ScAg2Al [No. 225] | r²SCAN | shortest Ag–Al bond length 2.84 angstrom | shortest Sc–Ag bond length 2.84 angstrom
AgHg2Br5 [No. 8] | r2SCAN+rVV10 | shortest Hg–Br bond length 2.57 angstrom | shortest Ag–Br bond length 2.68 angstrom
La2TaMoN5 [No. 4] | r²SCAN | shortest Mo–N bond length 1.85 angstrom | shortest Ta–N bond length 1.95 angstrom | shortest La–N bond length 2.39 angstrom
BiAs3 [No. 25] | r2SCAN+rVV10 | shortest As–As distance 2.52 angstrom | shortest Bi–As bond length 2.73 angstrom